Calculated properties

The point defect Rh_Sc (q = 0) in B2 ScRh in No. 221 (32-atom cell, Rh-rich) was studied in r²SCAN+D3(BJ)-ATM, where its energy of formation equals 0.18 eV.
Within PBE, the point defect Ta_Ti (q = 0) (site 3 of 4) in tetragonal Ti4TaNbRu6 in No. 107 (24-atom cell, from the pure elements) is found to have an energy of formation of 0.95 eV.
A neutral Si interstitial in HfZr3Si4S4 in I4mm (24-atom cell, from the pure elements) was studied in PBEsol, where its energy of formation equals 4.83 eV.
The point defect Ta_Nb (q = 0) in rhombohedral TaNb2N3 in No. 155 (under -1% of biaxial strain in the (0001) plane, 24-atom cell, from the pure elements) was studied in SevenNet-l3i5+D3(BJ) (machine-learned potential), where its energy of formation equals -0.22 eV.